DFT results

compound	system	method	remark	+2/0 CTL referenced to the 4H-SiC VBM [eV]
phosphorus substituting for silicon with added hydrogen close to the interface of SiO2 with the (0001) and (000-1) faces of 4H-SiC	3.2 Å into the 4H-SiC from interface 1, the Si face, (0001), of 4H-SiC against SiO2	HISS	one site in one model; the passivant doesn't stay bonded at the defect; the same calculation in HSE06 missed its lab check	1.69